Simulation summary

crystal & symmetry & system & theory & calculated energy band gap [eV] \\
\hline
strontium zinc oxide Sr$_{2}$ZnO$_{3}$ & Immm & - & DSH & 3.45 \\
Ba-Pb compound Ba$_{2}$Pb & Pnma & (001) surface plane, 21.2 Å thick layer & SG4 & 0.00 \\
Fe-Co-Pt-Ni compound Fe$_{4}$Co$_{3}$PtNi$_{2}$ & P4mm & (110) surface plane, 4.0 Å thick layer & HSE06 hybrid DFT & 0.00 \\
sodium zirconium selenide Na$_{2}$ZrSe$_{3}$ & C2/m & (010) surface plane, 17.9 Å thick layer & DFT (PBEsol) & 1.03 \\
Bi$_{3}$GaS$_{3}$TeSe$_{2}$ & Pm & - & HSE06 hybrid DFT & 1.20 \\
scandium indium selenide ScInSe$_{2}$ & R-3m & (11-20) surface plane, 5.8 Å thick layer & DFT-LDA & 0.38 \\
Ta2CrRu3 & R-3m & - & mBEEF & 0.00 \\
lead manganese chloride PbMn$_{2}$Cl$_{6}$ & P-31m & (11-20) surface plane, 9.7 Å thick layer & SOGGA & 1.75 \\